Computed values

Within Boltzmann equation in r2SCAN, tetragonal Cu2InAlS4 (No. 82) is found to have a ratio of κL in the most conductive direction to that in the least conductive at 300 K (Boltzmann transport, r²SCAN) of 1.10, a lattice thermal conductivity along the least conductive direction at 300 K (BTE, r2SCAN) of 5.88 W/m-K, a mean phonon Γ/ω (r2SCAN, 300 K) of 3.6 % and an average κL at 300 K (BTE, r2SCAN) of 6.29 W/m-K.
Within r2SCAN+U, hexagonal Na5Co3F12 (No. 189) is found to have an incompressibility of 56 GPa.
Within r²SCAN, a (110)-oriented tetragonal Cu6ZnFe2Ge3S12 surface (No. 82) is found to have a surface energy σ of 0.58 J/m².
orthorhombic Ti2AlSi3 (No. 38) was studied in r2SCAN+rVV10, where its magnetic moment equals 0.00 Bohr magnetons per atom.
Within r²SCAN, trigonal Ag2InAlO4 (No. 164) is found to have a κph,a (300 K, r2SCAN BTE) of 14.25 W/m-K, a κ_lat,b (300 K, BTE, r2SCAN) of 14.25 W/m-K, a κph ∥ c (300 K, BTE, r2SCAN) of 17.88 W/m-K, a phonon mean free path at 50% cumulative lattice thermal conductivity at 300 K (BTE, r2SCAN) of 41.0 nm, an average LTC at 300 K excluding isotope scattering, from r2SCAN Boltzmann transport calculations of 15.58 W/m-K and a relative weight of four-phonon processes in the scattering of heat-conducting phonons at 300 K (r2SCAN Boltzmann transport) of 12.6 %.
tetragonal Sb2OSe2 (No. 129) was studied in rev-vdW-DF2, where its formation enthalpy equals -0.57 eV atom⁻¹.
Within DD-r2SCANH, high-temperature clinoenstatite (MgSiO3) (No. 15) is found to have an excess of the smallest direct bandgap over the fundamental bandgap at the DD-r2SCANH level of 0.15 eV.
Within r2SCAN+rVV10, tetragonal BiThTe (No. 129) is found to have a formation enthalpy of -1.09 eV atom⁻¹.